{"formula": "LiGdH2O", "sg": "Pnma", "xc": "r2SCAN", "energy of formation [eV per atom]": -1.54}
{"formula": "KCa2PdSbO6", "sg": "No. 15", "xc": "r2SCAN+rVV10", "shear modulus [GPa]": 38, "Young's modulus [GPa]": 98}
{"formula": "Ba2As2O7", "sg": "P-1", "xc": "HSE06", "calculated band gap [eV]": 5.60}
{"formula": "(010)-oriented HfTi5N5 surface", "sg": "No. 12", "xc": "RPBE", "adsorption energy of H by RPBE [eV]": -0.50}
{"formula": "LiSbS2", "sg": "No. 62", "xc": "HSE06", "calculated least direct gap [eV]": 2.34, "calculated band gap with spin-orbit coupling [eV]": 2.31, "density [g/cm³]": 3.61, "energy above competing phases [meV/atom]": -13}
{"formula": "indium(I) iodide", "sg": "No. 225", "case": "H in an interstitial position", "xc": "the study of a defect (r2SCAN, against HSE06's band edges)", "defect's formation energy in mid-gap, under the growth that favours it [eV]": 1.39}
{"formula": "Ga2Si3O9", "sg": "No. 2", "xc": "r2SCAN", "net moment [μB per atom]": 0.00}
{"formula": "DyTm3O6", "sg": "No. 146", "xc": "r2SCAN", "energy of formation [eV per atom]": -3.94}
{"formula": "(100)-oriented LaCoSn2 surface", "sg": "No. 63", "xc": "r2SCAN", "surface energy [J/m²]": 1.01}
{"formula": "(210)-oriented TiCoP surface", "sg": "No. 62", "xc": "RPBE", "adsorption energy of N by RPBE [eV]": -0.31}
{"formula": "Zn3Be12PtSe16", "sg": "No. 121", "case": "no spin", "xc": "r2SCANh", "energy of formation [eV per atom]": -0.83}
{"formula": "Ga8SbBr8Cl7", "sg": "No. 5", "xc": "rev-vdW-DF2", "net moment [μB per atom]": 0.00}
{"formula": "NiIr3Si4", "sg": "No. 11", "xc": "r2SCAN", "net moment [μB per atom]": 0.00}
{"formula": "Mg3Zn5Pt4O16", "sg": "No. 3", "xc": "HSE06", "net moment [μB per atom]": 0.00}
{"formula": "(20-1)-oriented brannerite-type zinc metavanadate surface", "xc": "r2SCAN", "surface energy [J/m²]": 0.75}
{"formula": "V-phase Sc2AlSi2", "xc": "r2SCAN", "shear modulus [GPa]": 80, "Young's modulus [GPa]": 193}
{"formula": "Cs3CuSi2Te2S4", "sg": "C2/c", "xc": "r2SCAN+rVV10", "volume [Å³ per atom]": 32.1}
{"formula": "Sr4Sm4Ga3AlO16", "sg": "No. 1", "xc": "rev-vdW-DF2", "remark": "4f moments left out", "net moment [μB per atom]": 0.00}
{"formula": "Y5Ge3C", "sg": "No. 193", "xc": "r2SCAN", "density [g/cm³]": 5.52, "energy above competing phases [meV/atom]": 34, "cohesive energy [eV/atom]": 5.29, "states at Fermi level [per eV per atom]": 0.70}
{"formula": "ordered RhIn0.5Ga0.5", "sg": "No. 225", "xc": "r2SCAN", "bulk modulus [GPa]": 188}
{"formula": "InSb2Te4", "sg": "No. 166", "case": "neutral Te vacancy defect", "xc": "r2SCAN+rVV10", "change of the net moment by a vacancy [μB]": 0.00}
{"formula": "LaMoO5", "sg": "No. 14", "xc": "r2SCAN", "density [g/cm³]": 4.56, "energy above competing phases [meV/atom]": 59, "cohesive energy [eV/atom]": 6.03}
{"formula": "(11-20)-oriented ordered Co3Ge0.5Si0.5 surface", "sg": "No. 187", "xc": "r2SCAN", "surface energy [J/m²]": 1.76}
{"formula": "Hg2Sc4N3", "sg": "No. 164", "xc": "r2SCAN", "density [g/cm³]": 7.75, "energy above competing phases [meV/atom]": 15, "cohesive energy [eV/atom]": 5.05, "states at Fermi level [per eV per atom]": 0.28}
{"formula": "Ba8Ni3Ta4O24", "sg": "R-3m", "case": "(11-23) surface, no spin", "xc": "r2SCAN+U", "remark": "perhaps lowered by a distortion", "surface energy [J/m²]": 0.92}
{"formula": "Ag2PbBeS4", "sg": "No. 82", "case": "neutral Ag vacancy defect, Ag-rich", "xc": "r2SCAN+rVV10", "defect formation energy [eV]": 1.08}
{"formula": "Ba4Zn5As4O3", "sg": "No. 53", "xc": "r2SCAN+rVV10", "density [g/cm³]": 6.06, "energy above competing phases [meV/atom]": 26, "cohesive energy [eV/atom]": 3.83}
{"formula": "Mg2Cd2TeS3", "sg": "No. 31", "xc": "r2SCAN+rVV10", "net moment [μB per atom]": 0.00}
{"formula": "Cs4RbBiNbO3", "sg": "Pca21", "xc": "r2SCAN+rVV10", "energy of formation [eV per atom]": -1.57}
{"formula": "LiMg3InO5", "sg": "Cmcm", "xc": "G0W0 with the Bethe-Salpeter equation (from r2SCAN)", "remark": "estimated for the indirect exciton, with the direct one at 5.49 eV", "calculated optical gap by G0W0 and the Bethe-Salpeter equation [eV]": 4.84}
{"formula": "Ac3AlSe6", "sg": "No. 36", "xc": "r2SCAN", "density [g/cm³]": 6.08, "energy above competing phases [meV/atom]": 10, "cohesive energy [eV/atom]": 4.99}
{"formula": "AgP3O8", "sg": "No. 2", "xc": "r2SCAN+rVV10", "volume [Å³ per atom]": 12.5}